Calculated properties

La2Si4Y3(100) (P21/c), terminated by Si over La; r2SCAN meta-GGA; tensile surface stress averaged over directions 0.3 N/m
O7P2Ru(011) (P-1), terminated by a half layer of O over P, a half layer of O and 2 O; r2SCAN meta-GGA; tensile surface stress averaged over directions 0.9 N/m
L21 AlCo2Nb(111), terminated by a half layer of Al over Co; r2SCAN meta-GGA; tensile surface stress averaged over directions 1.6 N/m
NbPSe (Immm), (001) surface, ending in Se over Nb; r2SCAN meta-GGA; tensile surface stress averaged over directions 3.0 N/m
GeNV3(130) (Cmcm), terminated by Ge over 3 V; r2SCAN meta-GGA; tensile surface stress averaged over directions 3.0 N/m
Pt3Y5(0001) (P63/mcm), terminated by a half layer of Y over Y3Pt3; r2SCAN meta-GGA; tensile surface stress averaged over directions 1.1 N/m
Mg5Rh(001) (C2/m), terminated by a half layer of Mg over Mg and Mg; r2SCAN meta-GGA; tensile surface stress averaged over directions 0.9 N/m
GaP3Sr3(100) (Cmce), terminated by 2 Sr over 2 P; r²SCAN+rVV10; tensile surface stress averaged over directions 0.9 N/m
La4Mg7Ge6 (C2/m), (010) surface, ending in La4Mg7Ge6 over La4Mg7Ge6; r2SCAN meta-GGA; tensile surface stress averaged over directions 1.1 N/m
ordered Ga0.5Al0.5Sb(112) (P-4m2), terminated by GaAlSb2 over GaAlSb2; r²SCAN+rVV10; tensile surface stress averaged over directions 0.5 N/m
Ba2Bi2O2Se3(20-1) (C2/m), terminated by Se over Bi; r²SCAN+rVV10; tensile surface stress averaged over directions -0.2 N/m
sigma-AlTa2(001), terminated by a half layer of Ta over Ta6Al5; r2SCAN meta-GGA; tensile surface stress averaged over directions 1.8 N/m